First-principles data

Compound & Space group & Case & Theory & Remark & Result \\
\hline
SSc4 & R-3m & at 0.5 GPa & LDA & - & density of states within about 0.2 eV of the Fermi level 1.304 states/eV per atom \\
LiBiSSe & R3m & - & PBEsol & - & volume 22.1 Å³ per atom \\
Cs4F5K & I4 & - & r2SCAN-L & - & computed band gap 5.74 eV \\
Ag3FO4Se & P-43m & - & SevenNet-0 (machine-learned potential) & - & formation energy -0.57 eV per atom \\
Hg3NBr3 & Pm & - & HISS+SOC & - & electron effective mass 0.25 electron masses \\
AlF6Sr & Fm-3m & +3.6% biaxial strain in the (001) plane & PBEsol & - & density of states within about 0.2 eV of the Fermi level 1.732 states/eV per atom; energy relative to the unstrained cell 17.09 meV/atom; mean in-plane stress, positive in tension 3.580 GPa \\
Cd2Hg2ZnS5 & I-4m2 & - & PET-OMat-S (machine-learned potential) & without LO-TO splitting & highest zone-center phonon 276 cm⁻¹ \\
Ge2Ni6Si & P-62m & -2% biaxial strain in the (0001) plane & r²SCAN & - & density of states within about 0.2 eV of the Fermi level 0.277 states/eV per atom \\
body-centered cubic F6S & - & at 4 GPa & HISS & - & computed band gap 10.93 eV \\
In2LaNiSi & Imm2 & - & LDA & doubtful: it includes the strain energy of another functional's geometry & formation energy -0.39 eV per atom \\
CdHgMg2S2Se2 & Pmm2 & -1.5% biaxial strain in the (010) plane & r²SCAN & - & lattice constant a 4.129 Å; lattice constant b 8.542 Å; lattice constant c 5.773 Å; density 4.761 g/cm³; mean distance to the nearest neighbour 2.503 Å; shortest distance from Mg to its first shell of neighbours 2.447 Å \\
NTi3 & P6322 & - & HSE06 & - & volume 13.6 Å³ per atom \\
Sc2SnSb & R-3m & - & HISS & - & lowest optical phonon at the zone centre (negative if imaginary) 109.2 cm⁻¹ \\
Al2GaSb3 & P3m1 & - & PBEsol & - & volume 29.1 Å³ per atom \\
Al3Cu2Ni & Cmmm & on the lattice of PtCu2Al3 & r²SCAN & - & density of states within about 0.2 eV of the Fermi level 0.236 states/eV per atom; resistivity times mean free path, ρλ (mean over directions) 11.54 10⁻¹⁶ Ω m² \\
AlInLi2S3Se & P1 & +1.6% biaxial strain in the (001) plane, other dimensions held & M08-HX & - & computed smallest direct gap 5.860 eV \\